Calculations on orthorhombic ZrTiWS<sub>7</sub> [Pmma] with r2SCAN+rVV10 yield a total magnetic moment per atom of 0.00 μ_B/atom.
With r2SCAN+rVV10, we obtain for cubic Li<sub>3</sub>Hg<sub>3</sub>InSb<sub>4</sub> [P-43m] a total magnetic moment per atom of 0.00 μ_B/atom.
With r2SCAN, we obtain for Fe7CoB16 [Pm] (remark: the magnetic order is undecided) a total magnetic moment per atom of 0.04 μ_B/atom.
Calculations on monoclinic CuSc<sub>2</sub>GaO<sub>6</sub> [C2/m] with r2SCAN+U yield a total magnetic moment per atom of 0.00 μ_B/atom.
With r2SCAN, we obtain for orthorhombic Zr<sub>2</sub>SiN<sub>4</sub> [Cmmm] a total magnetic moment per atom of 0.00 μ_B/atom.
Calculations on monoclinic NiSc<sub>2</sub>Se<sub>5</sub> [C2/m] with r2SCAN+rVV10 yield a total magnetic moment per atom of 0.00 μ_B/atom.
With r2SCAN, we obtain for orthorhombic CrRuAl<sub>3</sub> [Cmcm] a total magnetic moment per atom of 0.00 μ_B/atom.
With r2SCAN+rVV10, we obtain for FeIn2Se3S [P21/m] a total magnetic moment per atom of 0.00 μ_B/atom.